Calculated properties

Task: estimate the r2SCAN+rVV10 result for the band of the O-H stretch of OH bonded to Hf (the highest in wavenumber of 3 such; one mode per cell) at the reacting site before the step Hf-O-H* + Hf(NMe2)4 → Hf-O-Hf(NMe2)3* + HNMe2 (earlier: HfCl4 binds at O-H and loses Cl as HCl, then H2O replaces the grafted group's Cl with OH, releasing HCl (three times)) on α-cristobalite SiO2(101) with 4.9 single silanols per nm² (1.6 nm² cell) (remark: not checked against measurements).
Answer: infrared intensity (per cell, field normal to the surface) 100 km/mol